DFT results

## NaHgGe (P21/c), (010) surface
r²SCAN results
work function φ: 3.59 eV